Computed values

Calculations on beta-InSe with r2SCAN+rVV10 yield a ρ of 5.44 g cm⁻³, a formation energy with respect to competing phases of -41 meV atom⁻¹ and an atomization energy per atom of 3.33 eV atom⁻¹. Measurements on it find a density of 5.55 g/cm³ (hexagonal).